Computed values

Formula	Symmetry	Functional	Formation enthalpy [eV per atom]
Ag₂SrTe₂	I4/mmm	DFT-r2SCAN	-0.80
LiS₃Se₅	P1	DFT (LDA)	-0.17